formula	system	functional	remark	quadrupole coupling C_Q of ⁷¹Ga [MHz]	field-gradient asymmetry η
amorphous InGaZnO4 of low density (5.24 g/cm³)	Ga atom (neighbours O at 1.81, 1.82 and 1.82 Å; H at 1.72 Å; nearest metal Ga at 3.22 Å; 1.72 Å from the defect) at an O vacancy holding two H (charge +2; as one H on metal and a hydroxyl; the missing O was bonded to 2 Ga and 2 Zn; nearest metals Ga at 1.8 Å, Ga at 1.9 Å, Zn at 2.6 Å, Zn at 3.4 Å and Zn at 3.6 Å)	HSE06 on r2SCAN geometries	such values missed their lab check; a learned potential made the glass; includes a lasting rearrangement of the glass	22.7	0.82